r2SCAN+rVV10//rev-vdW-DF2 gives CH$_{3}$CHI(ads) on Ir(111) precovered with cyclopentadienyl (Cp) groups at 1.9 per nm² (simulation cell of 1.61 nm² in the surface plane) (remark: the same calculation in rev-vdW-DF2 missed its lab check on clean surfaces; the layer has a lower arrangement that the search missed) a formation energy (against CH4(g), HI(g) and H2(g)) of 0.53 eV.
RPBE//rev-vdW-DF2 predicts that Al(CH3CH(CH2)CH3)3Cl adsorbed on Al/Cu-terminated θ-CuAl2(101) (remark: the same calculation in rev-vdW-DF2 missed its lab check) has a formation energy (against Al(s), CH4(g), HCl(g) and H2(g)) of 8.89 eV.
r2SCAN+rVV10 predicts that interstitial H near the interface of amorphous Al2O3 on SnO(001) (0.4 Å into the amorphous Al2O3 from interface 1, bonded to 1 O at charge +1, bonded to 1 Sn at charge -1, Fermi level at the VBM of SnO, against H2 molecules) (remark: one site in one model; not checked against measurements) has a formation energy (charge +1) of -0.03 eV.
RPBE//rev-vdW-DF2 predicts that NH$_{2}$(ads) on Ru(10$\bar{1}$5) precovered with cyclopentadienyl (Cp) groups at 1.8 per nm² (simulation cell of 1.69 nm² in the surface plane) (remark: the same calculation in rev-vdW-DF2 missed its lab check on clean surfaces) has a formation energy (against NH3(g) and H2(g)) of -0.60 eV.
HISS predicts that C interstitial near the interface of SiO$_{2}$ on the (0001) and (000-1) faces of 4H-SiC, model 3 (5.0 Å into the amorphous SiO2 from interface 2, the C face, (000-1), of 4H-SiC against SiO2, bonded to 1 O + 1 Si at charge +2, bonded to 1 O + 2 Si at charge -2, Fermi level at the VBM of 4H-SiC, against graphite) (remark: one site in one model; includes a wider rearrangement of the stack; not converged with the cell's size; not checked against measurements) has a formation energy (charge +2) of 3.43 eV.
RPBE//rev-vdW-DF2 gives Mo(CH3C(CH2)(CH3)N)((CH3)3CN)(N(CH3)2)2 adsorbed on Si-terminated Mo5Si3(110) (remark: the same calculation in rev-vdW-DF2 missed its lab check) a formation energy (against Mo(s), CH4(g), NH3(g) and H2(g)) of 14.84 eV.
rev-vdW-DF2 gives SiHSi on the (100) surface of rhodium (remark: this method missed its lab check; an adsorbate has partly split) a formation energy (against SiH4(g) and H2(g)) of -4.67 eV.
HISS gives In_i near the amorphous SiO$_{2}$/amorphous InGaZnO$_{4}$ interface, model 2 (5.1 Å into the amorphous InGaZnO4 from interface 1, bonded to 5 O at charge +3, Fermi level at the VBM of amorphous InGaZnO4, against tetragonal In) (remark: one site in one model; includes a wider rearrangement of the stack; the defect moves or rebonds away from this site; not converged with the cell's size; an unsure charge correction; a hybrid's energy for a metal is a doubtful reference; not checked against measurements) a formation energy (charge +3) of -8.60 eV.
HISS gives O vacancy near the amorphous HfO$_{2}$/amorphous Al$_{2}$O$_{3}$ interface (z = 0.9 Å into a-Al$_{2}$O$_{3}$ (z = 0 at interface 1), bonding neighbors: 2 Al, 1 Hf, E$_{F}$ = 0 at the a-HfO$_{2}$ VBM, O$_{2}$ molecules as chemical potential reference) (remark: one site in one model; not checked against measurements) a formation energy (charge +1) of 3.03 eV and a formation energy (charge 0) of 7.07 eV.
HISS predicts that interstitial oxygen in amorphous indium gallium oxide (In:Ga = 1:1) (where the defect of charge 0 is a peroxide species, first O coordinated to Ga at 1.91 Å and In at 2.38 Å, second to In at 2.12 and 2.13 Å, E$_{F}$ at the bottom of the conduction band, with respect to 1/2 O$_{2}$) (remark: a learned potential made the glass; not checked against measurements, and a related check on crystals missed; one site in one model) has a formation energy (charge 0) of 0.93 eV and a formation energy (charge -2) of -1.21 eV.
HSE06 gives near-interfacial In_i defect in an a-HfO$_{2}$/a-In$_{3}$GaZn$_{2}$O$_{8}$ stack (2.3 Å into the amorphous In3GaZn2O8 from interface 1, bonded to 5 O at charge +3, bonded to 1 In + 4 O at charge +1, Fermi level at the VBM of amorphous In3GaZn2O8, against tetragonal In) (remark: one site in one model; includes a wider rearrangement of the stack; a hybrid's energy for a metal is a doubtful reference; not checked against measurements) a formation energy (charge +3) of -5.73 eV and a formation energy (charge +1) of -1.06 eV.
r2SCAN gives near-interfacial O_i defect in an a-ZrO$_{2}$/a-Al$_{2}$O$_{3}$ stack (1.5 Å into the amorphous Al2O3 from interface 1, bonded to 1 Al + 3 Zr at charge +2, bonded to 3 Al + 1 Zr at charge -2, Fermi level at the VBM of amorphous ZrO2, against O2 molecules) (remark: one site in one model; includes a wider rearrangement of the stack; not converged with the cell's size; not checked against measurements) a formation energy (charge -2) of 1.84 eV.